DFT results

[r2SCAN meta-GGA] YScWO₆ [#163]: G = 75.0 GPa, modulus of elasticity = 194 GPa, ν = 0.29, mass density = 5.99 g/cc, B = 149 GPa, universal anisotropic index = 0.49
[r2SCAN meta-GGA] Ca₂NiSn₆ [#38]: width of the hyperbolic region = 0.00 eV, mean imaginary dielectric constant ε₂ due to interband transitions at wavelengths of 800 to 2500 nm = 33
[r2SCAN+rVV10] CsAgBr6 [P-1]: energy offset between the first and second valence bands = 0.06 eV
[r2SCAN+rVV10] Rb₈Sb₂S [#71]: number of 3p electrons per sulfur atom in filled states = 5.4, normalized first moment of the occupied S 3p projected density of states about the VBM = -1.91 eV
[r2SCAN meta-GGA] BaSrIn2 [Pmm2]: unscreened free-carrier plasma energy ħω_p = 3.68 eV, lowest bare plasma energy over all polarisations = 2.46 eV, lowest volume plasmon energy Ep = 9.87 eV, solar-weighted absorptance of an optically thick sample = 42 %, fraction of daylight transmitted by a 10-nm-thick film = 24 %, width of the hyperbolic region = 0.00 eV
[r2SCAN meta-GGA] Rb₂CaF₄ [#139]: me* = 0.54 m₀
[r2SCAN meta-GGA] Ni₄PdIn [#216]: R at λ = 450 nm = 56 %, R at λ = 550 nm = 60 %, R at λ = 633 nm = 63 %, R at λ = 650 nm = 64 %
[r2SCAN meta-GGA] Ti₃TaIn₂C₂ [#156]: D(EF) with spin-orbit interaction = 0.32 per eV per atom
[r2SCAN meta-GGA] Ti2TaCo3 [P4/mmm]: D(EF) with spin-orbit interaction = 0.60 per eV per atom, cohesive energy including spin-orbit coupling = 5.45 eV per atom
[r2SCAN meta-GGA] Sr₂SbO₂Se₂ [#12]: magnitude of e²qQ/h at the Sb site = 166 MHz, frequency of the uppermost Sb NQR line = 49.1 MHz, EFG Vzz (O) = 7.12 ×10²¹ V/m², oxygen electric field gradient (EFG) asymmetry parameter = 0.09, magnitude of e²qQ/h at the O site = 4.41 MHz, frequency of the uppermost O NQR line = 1.32 MHz
[r2SCAN meta-GGA] ScVPt₆ [#123]: avg. Bader charge (Sc) = 1.72 e, avg. Bader charge (V) = 1.44 e, avg. Bader charge (Pt) = -0.53 e
[r2SCAN meta-GGA] La2PtAgGe4 [Amm2]: lanthanum 5d density of states at the Fermi energy per eV per lanthanum atom = 0.37, lanthanum 4f density of states at the Fermi energy per eV per lanthanum atom = 0.096, platinum 5d density of states at the Fermi energy per eV per platinum atom = 0.22, silver 4d density of states at the Fermi energy per eV per silver atom = 0.070, germanium 4s density of states at the Fermi energy per eV per germanium atom = 0.052, germanium 4p density of states at the Fermi energy per eV per germanium atom = 0.26
[r2SCAN meta-GGA] Ba₄Sb₆O₁₉ [#197]: number of 5p electrons per barium atom in filled states = 5.9, normalized first moment of the occupied Ba 5p projected density of states about the VBM = -10.51 eV, number of 5s electrons per antimony atom in filled states = 0.7, normalized first moment of the occupied Sb 5s projected density of states about the VBM = -8.88 eV, number of 5p electrons per antimony atom in filled states = 1.1, normalized first moment of the occupied Sb 5p projected density of states about the VBM = -5.40 eV
[r2SCAN meta-GGA] SrZn3Ga2 [C2/m]: minimum Ga–Ga interatomic distance = 2.53 angstrom, closest Zn–Ga contact distance = 2.53 angstrom, closest Sr–Ga contact distance = 3.24 angstrom
[r2SCAN meta-GGA] Ag₂Au₅Al₂ [#12]: C44 = 27.5 GPa, C55 = 27.1 GPa, C66 = 36.0 GPa, C15 = -7.6 GPa, C25 = -14.6 GPa, C35 = -18.7 GPa
[r2SCAN meta-GGA] SrMg5Si2 [Immm]: avg. Bader charge (Sr) = 1.34 e, avg. Bader charge (Si) = -3.25 e